Computed values

With MACE-MPA-0 (machine-learned potential), we obtain for a neutral Hf vacancy (15-fold site) in hexagonal Hf-Ga compound Hf5Ga3 (P63/mcm, #193) (32-atom cell, Ga-rich) a formation energy of 2.37 eV. Calculations on a neutral Te vacancy (site 3 of 6) in trigonal mercury zinc telluride (HgZnTe2) (P3m1, #156) (36-atom cell, from the pure elements) with PBE yield a formation energy of 1.63 eV.